We ran r²SCAN on TiRu7O16 (space group Immm) and found that its V<sub>zz</sub>(Ti) is 2.76 ×10²¹ V/m², its EFG asymmetry (Ti) is 0.64, its magnitude of C<sub>Q</sub>(Ti) is 16.5 MHz and its highest NQR transition frequency for Ti is 3.38 MHz.